DFT results

the aqueous cleavage of the Si-O bond of Si(OH)3-OSiH3 (a cluster model of SiO2) by OH⁻, no further explicit waters, etchant at 1 mol/L, associative path; r2SCAN-D4/SMD//B3LYP-D4 (remark: this method missed its lab check; with so few waters the separated reactants lie too high, so the etchant seems too reactive); Gibbs free energy barrier at 25 °C (largest rise from the reactants or any preceding minimum) 55.7 kJ/mol; base-10 logarithm of the per-bond Eyring rate in s⁻¹ at 25 °C and an etchant concentration of 1 mol L⁻¹ 3.0
aqueous cleavage of the Si-C bond of Si(OH)3-CH2NH2 (a cluster model of a low-k film, as made or after a plasma) by OH⁻, 3 additional explicit water molecules, 1 M etchant, associative mechanism; LC-ωPBE-D3(BJ)/SMD//B3LYP-D4 (remark: this method missed its lab check); Gibbs free energy barrier at 25 °C (largest rise from the reactants or any preceding minimum) 107.7 kJ/mol; base-10 logarithm of the per-bond Eyring rate in s⁻¹ at 25 °C and an etchant concentration of 1 mol L⁻¹ -6.1
the aqueous cleavage of the Sn-O bond of Sn(OH)3-OSn(OH)3 (a cluster model of SnO2) by OH⁻, 4 further explicit waters, etchant at 1 mol/L, hydrolysis; ωB97M-V/C-PCM//B3LYP-D4 (remark: this method missed its lab check; the metal has fewer neighbors than in many solids, so may react far more easily than its film; the metal may hold too few waters; ωB97M-V's barriers on metals are below measured ones; forms with a further bridge, which can be much lower, were left out); Gibbs free energy barrier at 25 °C (largest rise from the reactants or any preceding minimum) 47.1 kJ/mol; base-10 logarithm of the per-bond Eyring rate in s⁻¹ at 25 °C and an etchant concentration of 1 mol L⁻¹ 4.5
Si–Cl scission by aqueous HF$_2$⁻ in Si(OSiH$_3$)(OH)$_2$-Cl (cluster model for residual chlorine in SiO$_2$), 3 additional explicit water molecules, 1 M etchant, associative mechanism; LC-ωPBE-D3(BJ)/SMD//B3LYP-D4 (remark: this method missed its lab check); Gibbs free energy barrier at 25 °C (largest rise from the reactants or any preceding minimum) 36.8 kJ/mol; base-10 logarithm of the per-bond Eyring rate in s⁻¹ at 25 °C and an etchant concentration of 1 mol L⁻¹ 6.3
breaking of the Si-N bond in a cluster model of SiCN, Si(CH$_3$)$_2$(NH$_2$)-NHSiH$_3$, on reaction with HF in the aqueous phase, with 3 extra explicit water molecules and 1 M etchant, via an associative route other than the lowest route identified; ωB97M-V/SMD//B3LYP-D4 (remark: this method missed its lab check; ωB97M-V's Si-N barriers are far below those from measured etch rates); Gibbs free energy barrier at 25 °C (largest rise from the reactants or any preceding minimum) 70.6 kJ/mol
cleavage of the Si–O bond in Si(CH$_3$)$_2$(OH)-OSi(OH)$_3$, a molecular model of low-k organosilicate glass, by aqueous HF + H$_3$O⁺, associative alternative to the most favorable pathway found, 1 M etchant as a preformed complex, 3 added explicit waters; PBE0-D3(BJ)/SMD//B3LYP-D4 (remark: this method missed its lab check); Gibbs free energy barrier at 25 °C (largest rise from the reactants or any preceding minimum) 88.9 kJ/mol
aqueous Si-N bond scission in SiF$_3$-NHSiH$_3$ (a cluster representing silicon nitride) by H$_3$PO$_4$ in the presence of H$_3$O⁺, associative alternative to the most favorable pathway found, 1 M etchant as a preformed complex, 3 added explicit waters; r2SCAN-D4/SMD//B3LYP-D4 (remark: this method missed its lab check; ωB97M-V's Si-N barriers are far below those from measured etch rates); Gibbs free energy barrier at 25 °C (largest rise from the reactants or any preceding minimum) 55.6 kJ/mol
aqueous H$_2$O$_2$ oxidation of the Si-Ge bond in a Si(OSiH$_3$)$_3$-GeH$_3$ cluster representing SiGe with a native oxide layer, 3 additional explicit water molecules, 1 M etchant, stepwise oxidation; r2SCAN-D4/SMD//B3LYP-D4 (remark: this method missed its lab check; ωB97M-V's barriers for Ge and SiGe are far above those from measured etch rates); Gibbs free energy barrier at 25 °C (largest rise from the reactants or any preceding minimum) 87.3 kJ/mol; base-10 logarithm of the per-bond Eyring rate in s⁻¹ at 25 °C and an etchant concentration of 1 mol L⁻¹ -2.5